Computed values

formula  space group  system  functional  remark  result
In$_2$PdIrMg$_4$  P$\bar{6}$m2  (11$\bar{2}$0) surface plane, 6.9 Å thin film  HSE06  doubtful  density of states within about 0.2 eV of the Fermi level 0.509 states/eV per atom
Cu$_7$Ag  I4/mmm  -  r2SCAN  -  density of states within about 0.2 eV of the Fermi level 0.292 states/eV per atom
Pd$_5$Sc$_4$Ca  P4/mmm  -  PBEsol  -  density of states within about 0.2 eV of the Fermi level 0.573 states/eV per atom
Al$_2$Hf$_6$N  Fm$\bar{3}$m  -  r2SCAN+SOC  -  density of states within about 0.2 eV of the Fermi level 0.846 states/eV per atom
Pd$_4$RuTi$_3$  P4/mmm  (110) surface plane, 4.5 Å thin film  r2SCAN  -  density of states within about 0.2 eV of the Fermi level 0.741 states/eV per atom
TiHfSe$_2$Te$_2$  Cm  -  r2SCAN-L  -  density of states within about 0.2 eV of the Fermi level 0.235 states/eV per atom
V$_2$Ti$_2$C$_3$N  R$\bar{3}$m  (11$\bar{2}$0) surface plane, 7.4 Å thin film  HSE06  -  density of states within about 0.2 eV of the Fermi level 0.271 states/eV per atom
Au$_8$V  I4/mmm  (001) surface plane, 4.0 Å thin film  PBEsol  not the ground state  density of states within about 0.2 eV of the Fermi level 0.809 states/eV per atom; largest spin moment on one atom 2.408 μB
Y2IrSi2  C2/m  (010) surface, 8.3 Å film  vdW-DF-cx  -  density of states within about 0.2 eV of the Fermi level 0.660 states/eV per atom
NiCaPN  P4/nmm  (100) surface plane, 10.9 Å thin film  r2SCAN+rVV10  -  density of states within about 0.2 eV of the Fermi level 0.352 states/eV per atom
Al$_5$NiCoRu$_3$  P4mm  (110) surface plane, 8.3 Å thin film  LDA  -  density of states within about 0.2 eV of the Fermi level 0.825 states/eV per atom
HfScTe$_4$  P2/m  two-dimensional crystal, 1-layer-thick film  rMS-RPBEl  -  density of states within about 0.2 eV of the Fermi level 0.320 states/eV per atom
Ga$_2$Ag$_3$Sc$_2$  Cmmm  -  HISS  -  density of states within about 0.2 eV of the Fermi level 0.438 states/eV per atom
L21 AlNi$_2$Hf  -  (110) surface plane, 8.5 Å thin film  HSE06  -  density of states within about 0.2 eV of the Fermi level 0.378 states/eV per atom
GaRh$_2$CaGe  I4mm  -  PBEsol  -  density of states within about 0.2 eV of the Fermi level 0.416 states/eV per atom; shear modulus (Hill average) 49.55 GPa; Young's modulus (Hill average) 129.2 GPa; elastic constant C11 166.9 GPa; elastic constant C12 85.93 GPa; elastic constant C13 80.39 GPa
CuAuCaGe$_2$  I$\bar{4}$m2  (100) surface plane, 8.5 Å thin film  r2SCAN+SOC  doubtful  density of states within about 0.2 eV of the Fermi level 0.378 states/eV per atom
YZn2Ga2  P4/nmm  -  r2SCAN+SOC  -  density of states within about 0.2 eV of the Fermi level 0.219 states/eV per atom
TaHf$_2$Si$_2$  P4/mbm  -  r2SCAN  -  density of states within about 0.2 eV of the Fermi level 0.336 states/eV per atom
Mg2Pd2In3  C2/m  -  OFR2  -  density of states within about 0.2 eV of the Fermi level 0.281 states/eV per atom
SnCu$_2$Sr  P6$_3$/mmc  (11$\bar{2}$0) surface plane, 8.8 Å thin film  r2SCAN  -  density of states within about 0.2 eV of the Fermi level 0.418 states/eV per atom
AlCo$_3$  Fm$\bar{3}$m  (110) surface plane, 7.9 Å thin film  LDA  -  density of states within about 0.2 eV of the Fermi level 1.375 states/eV per atom; spin polarisation near the Fermi level -60.90 %; largest spin moment on one atom 1.621 μB
AuSn4Sb2  C2/m  (100) surface, 11.9 Å film  r2SCAN  doubtful  density of states within about 0.2 eV of the Fermi level 0.394 states/eV per atom
TiHf$_4$C$_2$N$_3$  Immm  (010) surface plane, 9.0 Å thin film  HSE06  -  density of states within about 0.2 eV of the Fermi level 0.179 states/eV per atom
Al$_2$W$_3$Ti$_3$  R32  (10$\bar{1}$0) surface plane, 8.2 Å thin film  r2SCAN  -  density of states within about 0.2 eV of the Fermi level 0.870 states/eV per atom